Simulation summary

Compound  Symmetry  Method  Remark  Maximum zone-center phonon frequency (no LO-TO splitting) [1/cm]
NiAsS  No. 31  SevenNet-l3i5 (machine-learned potential)  without LO-TO splitting  303